DFT results

r2SCAN run on CuGeO3, Cr substituting for Cu in a sheet, 1 in 6 finished: theoretical widest gap near the Fermi level = 1.033 eV, theoretical gap between filled and empty levels = 0.000 eV
WC run on palmierite-type Ba3Nb2O8, sulfur substitutional on oxygen (S_{O}) (5-fold site), 12.5% S substitution finished: theoretical widest gap near the Fermi level = 3.745 eV, theoretical gap between filled and empty levels = 3.745 eV
HISS run on PtTeCl2, neutral Te vacancy in a sheet, 32-atom cell finished: theoretical widest gap near the Fermi level = 2.748 eV, theoretical gap between filled and empty levels = 2.748 eV
HSE06 run on AuAlS2 [No. 166], neutral interstitial argon atom (Ar_{i}), 64-atom host supercell finished: theoretical widest gap near the Fermi level = 2.227 eV, theoretical gap between filled and empty levels = 2.227 eV
GW (G0W0 from r²SCAN) run on Cd3Zn2S2Te3 [Imm2] finished: theoretical widest gap near the Fermi level = 1.671 eV, theoretical gap between filled and empty levels = 1.671 eV
DSH run on Cd3In2O6 [R3m], Mg substituting for In (5-fold site), 1 in 6 finished: theoretical widest gap near the Fermi level = 1.137 eV, theoretical gap between filled and empty levels = 0.000 eV
HSE06 run on Al4AsSb3 [No. 156] finished: theoretical widest gap near the Fermi level = 0.996 eV, theoretical gap between filled and empty levels = 0.996 eV
AK13 run on Zn2Cr3AlSe8 [R-3m] finished: theoretical widest gap near the Fermi level = 0.876 eV, theoretical gap between filled and empty levels = 0.876 eV
HSE06 run on InGaAlSb3 [No. 8] finished: theoretical widest gap near the Fermi level = 0.946 eV, theoretical gap between filled and empty levels = 0.946 eV
LDA run on GaAl3Sb4 [No. 121], tin substitutional on antimony (Sn_{Sb}), 1/20 substitution finished: theoretical widest gap near the Fermi level = 0.639 eV, theoretical gap between filled and empty levels = 0.000 eV
HLE17 run on Cd4Zn2Se5Te [No. 8], neutral interstitial hydrogen atom (H_{i}), 36-atom host supercell finished: theoretical widest gap near the Fermi level = 1.412 eV, theoretical gap between filled and empty levels = 0.000 eV
HSE06 run on V2Ti2O7 [C2/m], Fe substituting for Ti, 1 in 6 (remark: doubtful: the run may have ended in a false, metastable or unconverged electronic or spin state) finished: theoretical widest gap near the Fermi level = 0.774 eV, theoretical gap between filled and empty levels = 0.774 eV, net spin moment of the cell = 14 μB, largest spin moment on one atom = 3.116 μB